{"compound": "HfZn2Al5", "space_group": "C2/m", "method": "r²SCAN", "formation energy [eV/atom]": -0.2}
{"compound": "84R-SiC", "space_group": "R3m", "method": "r²SCAN", "formation energy [eV/atom]": -0.3, "expt.": "SiC (phase not stated): formation enthalpy -15 kcal/mol (298 K)"}
{"compound": "Hf2PTe", "space_group": "P63/mmc, no. 194", "method": "r²SCAN", "formation energy [eV/atom]": -1.1}
{"compound": "Ca2Pd2Sn", "space_group": "C2/c, no. 15", "method": "r²SCAN", "formation energy [eV/atom]": -0.8}
{"compound": "Mg2Au4ZnGe", "space_group": "R-3m, no. 166", "method": "r²SCAN", "formation energy [eV/atom]": -0.3}
{"compound": "ZnPt2AuO6", "space_group": "Cmmm, no. 65", "method": "r²SCAN", "formation energy [eV/atom]": -0.7}
{"compound": "Na3In3CrBr8", "space_group": "C2/m, no. 12", "method": "r2SCAN+U+rVV10", "formation energy [eV/atom]": -1.2}
{"compound": "CsYPuBr6", "space_group": "P-31c, no. 163", "method": "r2SCAN+rVV10", "formation energy [eV/atom]": -2.0}
{"compound": "aluminum thiophosphate (AlPS4)", "space_group": "P21/c, no. 14", "method": "r2SCAN+rVV10", "formation energy [eV/atom]": -0.7}
{"compound": "Ta3Mn4Ga", "space_group": "P4/mmm, no. 123", "method": "r²SCAN", "formation energy [eV/atom]": -0.1}
{"compound": "SrNbTeO6", "space_group": "P-31c, no. 163", "method": "r²SCAN", "formation energy [eV/atom]": -2.3}
{"compound": "NaLi2TiCl6", "space_group": "P1, no. 1", "method": "r2SCAN+U", "formation energy [eV/atom]": -2.0}
{"compound": "double perovskite Ba2TmRuO6", "method": "r²SCAN", "formation energy [eV/atom]": -2.8}
{"compound": "NiPd2Pt9", "space_group": "P4/mmm, no. 123", "method": "r²SCAN", "formation energy [eV/atom]": -0.1}
{"compound": "KBa3NbO6", "space_group": "R-3c", "method": "r²SCAN", "formation energy [eV/atom]": -2.9}
{"compound": "LaRh3P", "space_group": "I4mm", "method": "r²SCAN", "formation energy [eV/atom]": -1.0}